First-principles data

Crystal; Symmetry; System; Theory; Remark; Result; observed
CaMg3Cu3; No. 176; (0001) slab, 10.6 Å film; HSE; -; work function 3.4 eV; -
TlAsTe2; No. 160; -; HSE; -; computed minimum vertical band gap 0.995 eV; -
BaCa2Br6; P-31m; (11-20) surface, 3.7 Å film; GGA-PBEsol; -; computed band gap E_g 4.3 eV; -
Ti2TaRu4Al; No. 160; -; LAK; -; N(E) within ~0.4 eV of E_F 0.097 states/eV per atom; -
BaZrN2; P4/nmm; (100) surface, 6.2 Å film; r²SCAN; -; ionization potential 2.7 eV; -
BaRh2B2; No. 139; (101) slab, 11.0 Å film; rMS-RPBEl; -; N(E) within ~0.2 eV of E_F 0.453 states/eV per atom; -
BaHAt; P4/nmm; (100) surface, 9.4 Å film; HSEsol; -; CBM depth below vacuum 1.5 eV; -
Sn4GeSSe9; No. 8; nanosheet, 2 layers; optPBE-vdW; doubtful; ionization potential 6.0 eV; -
beta-GaS; No. 194; -; r2SCAN+D3(BJ); -; "computed maximum gap around the Fermi energy 1.955 eV; computed energy gap between occupied and unoccupied states 1.955 eV"; band gap = 2.4 eV (approximate)
InGa5Se2S4; No. 8; nanosheet, 2 layers; HSE06+D3; -; computed band gap E_g 2.5 eV; -
Hf4NiAl; I422; neutral Hf-on-Ni antisite, 24-atom cell, from the pure elements; MACE-MPA-0 (machine-learned potential); -; E_f 2.2 eV; -
NbMoWCrN2; P4mm; -; LDA; -; magnetic moment 0.2 Bohr magnetons per atom; -
SrMgAl4; P-3m1; Ag substituting for Mg, 1 in 9; r²SCAN; -; "cell parameter a 4.602 Å; c-axis length 7.305 Å; average bond length at the dopant site (12 nearest neighbors) 3.018 Å; ΔV/V (per-atom volumes) -0.616 %"; -
rock-salt InP; -; iridium on the indium site (Ir_In), 25% Ir; r²SCAN; -; "cell parameter a 5.443 Å; average bond length at the dopant site (6 nearest neighbors) 2.725 Å; ΔV/V (per-atom volumes) -2.825 %"; -
TiRh5; No. 65; (100) slab, 5.7 Å film; r²SCAN; -; "average nearest-neighbour interatomic distance 2.611 Å; height difference between the highest and lowest nuclei in the film 3.714 Å; minimum atomic pair distance r_min 2.555 Å"; -
Sc2NiAl; No. 123; (110) slab, 4.5 Å film; LDA; -; N(E) within ~0.2 eV of E_F 1.296 states/eV per atom; -
Ti2Ir2In; No. 127; neutral titanium antisite on the indium site (Ti_In), 30-atom cell; r²SCAN; -; "average outward displacement of the defect's nearest neighbors 0.010 Å; maximum atomic displacement in the host lattice 0.154 Å"; -
CaIrInGa2Al; Pmma; Zr substituting for Ca, 1 in 4; r2SCAN+rVV10; -; N(E) within ~0.4 eV of E_F 0.200 states/eV per atom; -
Mo4GaSe8; No. 119; sulfur on the selenium site (S_Se) (3-fold site), 1 in 16; r²SCAN; doubtful: the cells may differ in a second way, such as a distortion that only some of them made, so their differences needn't come from the stated change; "cell parameter a 7.236 Å; c-axis length 10.23 Å; ΔV/V (per-atom volumes) -0.324 %"; -
Ga3AlPN2As; No. 6; -; PET-OMAD-S (machine-learned potential); -; K_0 111 GPa; -
Hf3Ni4Ge2Si2; No. 71; -; AM05; doubtful: it includes the strain energy of another functional's geometry; E_form -0.9 eV per atom; -
Ti3MoC3N; No. 160; -; GGA-PBEsol; without LO-TO splitting; ω_max(Γ) 710 cm-1; -
Si3Ge2Sn; No. 8; -; r²SCAN; -; conduction-band effective mass 0.22 m_e; -
Hf5ZrC6; No. 164; -; rMS-RPBEl; -; N(E) within ~0.4 eV of E_F 0.142 states/eV per atom; -